Simulation summary

(100)-oriented AuBiCu surface (space group P4/nmm, tetragonal), 10.5 Å thick film
functional: PBEsol
E_vac − EF: 4.6 eV

(100)-oriented Mo2Na3O6W surface (space group C2/m, monoclinic), 15.2 Å thick film
functional: r2SCAN+D3(BJ)-ATM
E_vac − EF: 3.1 eV

(100)-oriented IrRu2 surface (space group Immm, orthorhombic), 8.1 Å thick film
functional: r2SCAN
E_vac − EF: 4.4 eV

(110)-oriented InPb4Te5 surface (space group I4/mmm, tetragonal), 12.8 Å thick film
functional: PBE
E_vac − EF: 4.2 eV

(100)-oriented GeSiTi surface (space group C2/c, monoclinic), 4.2 Å thick film
functional: r2SCAN
E_vac − EF: 4.7 eV

(11-20)-oriented ordered Hf0.5Zr0.5N surface (space group P-6m2, hexagonal), 6.3 Å thick film
functional: PBEsol
E_vac − EF: 3.9 eV

(10-10)-oriented NiAs-type chromium monoantimonide surface, 3.4 Å thick film
functional: WC
E_vac − EF: 4.7 eV

ZrWSi (space group Ima2), (010) surface, 6.2 Å film
functional: PBEsol
E_vac − EF: 3.5 eV